Computed values

| crystal | symmetry | system | theory | remark | result |
|---|---|---|---|---|---|
| short-circuited SrMoO₃/KNbO₃/SrMoO₃ (001) capacitor with a tetragonal P4mm film and SrO-terminated electrodes | - | 17 cation planes thick, ending in NbO2, cubic perovskite SrMoO3 strained to fit the film, abrupt single-domain model | LDA on r2SCAN+rVV10 geometries | the same calculation in r2SCAN+rVV10 missed its lab check; sensitive to the k-mesh; carriers spilled into the film in r2SCAN+rVV10, so barriers and fields reflect a pinned band edge, not the interface; rough, as the potential in the film isn't linear; includes any change in the interface's bonding | electron barrier change ΔΦ_n upon polarization switching (away from the electrode minus toward it) 0.01 eV |
| beta-trisilicon tetranitride | P6₃/m | Mg replacing Si, charge -1, spin 1/2, about Cs symmetry, nucleus: Si with 4 N at 1.73 Å, 4.17 Å from the atom with the most spin, mean of 2 alike | r2SCAN on HSE06 geometries | - | N↑ − N↓ in the atom's Voronoi cell 0.000 electrons |
| clean (101̄0)-oriented AlN surface | - | surface Al atom (bonded to 3 N, and to Cl of the adsorbate; 0.1 Å above the adsorbate-free surface's top heavy atom) beside reacted SiCl4 (split into Cl3Si (on Al and N) and Cl (on Al)), coverage 1.08 per nm² | HSE06 ΔSCF on r2SCAN+rVV10 geometries | its lab check passed, but had no case like this; its calibration, in a metal, may not carry over; other products may be lower | Al 2p3/2 XPS binding energy referred to the vacuum level of the surface before adsorption and calibrated to a single measured peak 78.62 eV |
| indium zinc oxide (amorphous, 1 In per 2 Zn) | - | In atom (bonded to 6 O; 3.63 Å from the defect) at interstitial H (charge -1; as a hydroxyl; nearest metals Zn at 2.4 Å, Zn at 2.5 Å, In at 2.6 Å, In at 2.6 Å and In at 2.8 Å) | HSE06 on r2SCAN geometries | such values missed their lab check, which had only other elements; a learned potential made the glass; it may ionize in a larger cell; metals trap two of the electrons, and in HSE06 such forms are almost never as stable as charge +1; includes a lasting rearrangement of the glass | ¹¹⁵In quadrupolar coupling constant C_Q -149 MHz |